1. RbMg4LaAs4 (P2/m): LAK hole mass (harmonic mean over directions) 0.353 m_e
2. ordered Sc0.625In0.25Ga0.125N (Cm), uniaxial strain ε = -0.75% along [100]: LAK hole mass (harmonic mean over directions) 0.870 m_e
3. Ga5ScN6 (R3): PBEsol hole mass (harmonic mean over directions) 0.551 m_e
4. low quartz (SiO2): r²SCAN (remark: doubtful) hole mass (harmonic mean over directions) 3.248 m_e